Calculated properties

At the PBEsol level, La3YNi14 in R3m shows a formation energy per atom of -0.32 eV atom⁻¹.
According to PET-OMAD-S (machine-learned potential), NbIr8 in I4/mmm has a formation energy per atom of -0.22 eV atom⁻¹.
According to HSE06, Ti2NbIn in P4/mmm (remark: doubtful: it includes the strain energy of another functional's geometry) has a formation energy per atom of -0.18 eV atom⁻¹.
At the rVV10 level, ordered In0.5Ga0.5Se in Pmm2 shows a formation energy per atom of -0.50 eV atom⁻¹.
At the r2SCAN+rVV10 level, Ni6AgBi in P4/mmm shows a formation energy per atom of 0.24 eV atom⁻¹.
At the MACE-MPA-0 (machine-learned potential) level, ordered GaP0.5As0.5 in Pmc21 shows a formation energy per atom of -0.39 eV atom⁻¹.
At the r2SCAN level, Cu4InSn2Bi in Pmm2 shows a formation energy per atom of 0.04 eV atom⁻¹.
At the HSE06 level, UFe2CSi in Cmcm (remark: doubtful: it includes the strain energy of another functional's geometry) shows a formation energy per atom of -0.02 eV atom⁻¹.